First-principles data

crystal  case  functional  remark  isotropic hyperfine interaction constant of the ¹⁷O nucleus [MHz]  smallest-magnitude principal component of the oxygen-17 hyperfine interaction [MHz]  intermediate-magnitude ¹⁷O A-tensor principal component [MHz]  largest-magnitude ¹⁷O A-tensor principal component [MHz]
InGaZnO₄ (amorphous, quench rate = 270 K/ps)  O atom (neighbours Ga at 1.89 Å (which has 4 O), Ga at 1.92 Å (4 O), In at 2.37 Å (6 O), In at 2.38 Å (4 O); 2.63 Å from the defect) at an O vacancy (charge +1; the missing O was bonded to 2 In and 1 Ga; nearest metals In at 2.0 Å, In at 2.1 Å, Ga at 2.3 Å, Ga at 3.5 Å and In at 3.8 Å)  HSE06 on r2SCAN geometries  not checked against measurements; a learned potential made the glass; this form is never the stable one in HSE06  -71.0  -60.6  -60.7  -91.6